DFT results

* ZrTi2GeO8 (#3), +1.5% uniaxial strain along [010]: rigid-ion Morse (force field) energy relative to the unstrained cell 1.874 meV/atom, uniaxial stress, positive in tension 3.371 GPa
* Ba2ZrTaO6 (#123), -1% uniaxial strain along [100]: MACE-MPA-0 (machine-learned potential) energy relative to the unstrained cell 1.135 meV/atom, uniaxial stress, positive in tension -2.503 GPa
* cubic perovskite cesium cadmium fluoride (#221), +3% biaxial strain in the (111) plane: PET-OMat-S (machine-learned potential) energy relative to the unstrained cell 8.244 meV/atom, mean in-plane stress, positive in tension 2.280 GPa
* LiCuIn2Se4 (#82), -1% biaxial strain in the (001) plane: PET-OMat-S (machine-learned potential) energy relative to the unstrained cell 0.765 meV/atom, mean in-plane stress, positive in tension -0.476 GPa